Simulation summary

MgVSiO4 (space group Pnma, no. 62) / r2SCAN+U / incompressibility 136 GPa
copper cobalt indium sulfide (Cu11CoIn4S16) (space group P-4m2, no. 115), compare: mixture / LDA against the same mixture relaxed again / ΔE_LDA vs. competing-phase mixture 32 meV per atom
HfGe (space group Cmcm) / G0W0@r2SCAN / G0W0 electron lifetime at 2 eV 11.3 fs / hot-electron inelastic mean free path at 2 eV calculated with G0W0 7.1 nm / hot-electron inelastic mean free path at 5 eV calculated with G0W0 1.1 nm / τh at 2 eV (G₀W₀) 10.6 fs / inelastic mean free path (IMFP) of 2 eV holes from G₀W₀ 4.5 nm
Ru-Be compound RuBe3 (space group P21/c, no. 14) / r2SCAN meta-GGA / atomic volume 9.0 Å3/atom
KNa2CaFe2(PO4)3 (space group C2/c, no. 15) / r2SCAN+U / incompressibility 92 GPa
Ti2NbAg4Au2In (space group P4/mmm) / isotropic Eliashberg theory in r2SCAN / isotropic Eliashberg Tc 4.4 K
TiNiPd2 (space group P4/mmm) / r2SCAN meta-GGA / atomic volume 13.7 Å3/atom
CsBiO3 (space group P63/mmc), (21-30) surface / r2SCAN+rVV10 / surface energy 0.31 J m⁻²
ThTc2SiC (space group Cmcm, no. 63) / r2SCAN meta-GGA / ρ 9.63 g/cm3 / formation energy with respect to competing phases -28 meV per atom / cohesive energy 6.74 eV/atom / density of states at the Fermi energy 0.80 per eV per atom
potassium lutetium oxide (KLuO2) (space group R-3m, no. 166) / r2SCAN meta-GGA / incompressibility 96 GPa
aluminum tungsten oxide (AlWO4) (space group C2/m, no. 12) / r2SCAN+U / theoretical bandgap 2.09 eV
cesium lead vanadium oxide (CsPbVO4) (space group P212121, no. 19), temperature: 300 / Boltzmann equation in PET-MAD, on a structure that the potential relaxed and DFT didn't / avg. phonon linewidth/frequency (300 K, BTE, ML potential) 12.12 %
Hf-Co-Cu-Sn compound Hf2CoCuSn2 (space group P-4m2, no. 115) / r2SCAN meta-GGA / ρ 10.44 g/cm3 / formation energy with respect to competing phases -68 meV per atom / cohesive energy 5.09 eV/atom
Ag4Ni2TeO7 (space group C2, no. 5) / r2SCAN+U / theoretical bandgap 0.00 eV
yttrium molybdenum ruthenium boride (Y2MoRuB4) (space group Pmn21, no. 31) / r2SCAN meta-GGA / ρ 6.78 g/cm3 / cohesive energy 6.18 eV/atom / density of states at the Fermi energy 0.159 per eV per atom
MoBO3 (space group R-3c, no. 167) / r2SCAN+U / ρ 5.06 g/cm3 / formation energy with respect to competing phases -105 meV per atom